La₂MgOY in P4/mmm, O-site S (S_O), 1 in 6 by r²SCAN -> density of states within about 0.4 eV of the Fermi energy 0.833 states/eV per atom